Computed values

α-cristobalite SiO2(101) with 4.9 single silanols per nm², etch step (*O)SiF2(CH3) + HF(g) + NH3(g) → *OH + NH3(g) + SiF3(CH3)(g) (HF breaking the last Si-O back bond, with NH3 as the proton's relay), 1.63 nm² cell; r²SCAN+rVV10; HOMO level of the slab before the etch step (E_vac = 0) -8.14 eV; energy of the lowest unoccupied state of the initial slab, referenced to vacuum -1.44 eV; highest occupied energy level of the slab relative to vacuum after the reaction step and removal of any gaseous product -8.08 eV; vacuum-referenced energy of the slab's lowest unoccupied state after reaction and desorption of any volatile product -1.54 eV